WSc4Y2N8(10-1) surface (No. 12) by DFT-r2SCAN => surface energy 2.0 J/m2
AuZn2O3 (No. 10) by DFT-r2SCAN => energy of formation -0.9 eV/atom
Ni3FeSi8 (No. 221) by DFT-r2SCAN => density 4.95 g/cm³, energy above competing phases -30 meV/atom, cohesive energy 5.03 eV/atom, states at Fermi level 0.17 per eV per atom
Be4ON2 (R3m), (10-14) surface by r2SCAN+rVV10 (remark: may be polar) => surface energy 2.4 J/m2
Ni3Lu4Si3I (No. 187) by DFT-r2SCAN => bulk modulus 84 GPa
NaInZrTeSe6 (C2) by r2SCAN+rVV10 => volume 28 Å³/atom
InPt2Hf2 (No. 136) by DFT-r2SCAN => shear modulus 60 GPa, Young's modulus 161 GPa
ZrCsTe2(11-20) surface (No. 166) by r2SCAN+rVV10 => work function 2.7 eV
Pt9Ni3Mg4 (No. 221) by DFT-r2SCAN => density 14.48 g/cm³, energy above competing phases 79 meV/atom, cohesive energy 4.98 eV/atom, states at Fermi level 0.71 per eV per atom
Sn3ZrO8 (No. 31) by DFT-r2SCAN => shear modulus 98 GPa, Young's modulus 255 GPa
NiHfB2(150) surface (No. 63), NSP calculation by DFT-r2SCAN => work function 4.3 eV
GaIn15N16 (No. 217) by r2SCAN+rVV10 => net moment 0.0 μB/atom
Al7Co8 (No. 164) by DFT-r2SCAN (remark: the magnetic order is undecided) => largest atomic moment 2.24 μB, magnetisation 0.25 T, size of the spin polarisation at Fermi level 38 %, lead of parallel spins over the best other order 0.0 meV per magnetic atom
BeSiP2 (I-42d) by DD-RSH-CAM => calculated band gap 1.9 eV
Sr3SnO4(O2) (P21/c) by DFT-r2SCAN => net moment 0.0 μB/atom
IrB2H (No. 13) by DFT-r2SCAN => energy of formation 0.0 eV/atom
Co2Cr (No. 194) by revTPSS => largest atomic moment 0.72 μB, magnetisation 0.00 T, size of the spin polarisation at Fermi level 0.00 %, lead of parallel spins over the best other order -5 meV per magnetic atom
Pt9Nb2B4(001) surface (No. 123) by r2SCAN+rVV10 => surface energy 1.3 J/m2
HfSc2LaN4 (No. 166) by a learned potential, on a structure that the potential relaxed and DFT didn't => volume by a learned potential, on a structure that it relaxed and DFT didn't 12.81 Å³ per atom, formation energy by a learned potential, on a structure that it relaxed and DFT didn't -1.853 eV per atom, energy above rivals by a learned potential, on a structure that it relaxed and DFT didn't 95 meV per atom
Co3Ca2O8 (No. 166) by r2SCAN+U => shear modulus 61 GPa, Young's modulus 159 GPa
SrDy3Si4 (P21/m) by r2SCAN+rVV10 => bulk modulus 82 GPa
YCu3Al2O6 (C2/m) by DFT-HSE06 => calculated band gap 3.4 eV
In5LiSe8 (No. 216) by r2SCAN+rVV10 => volume 26 Å³/atom
CoGe (Pnma) by DFT-r2SCAN => largest atomic moment 1.02 μB, magnetisation 0.00 T, lead of parallel spins over the best other order -54.6 meV per magnetic atom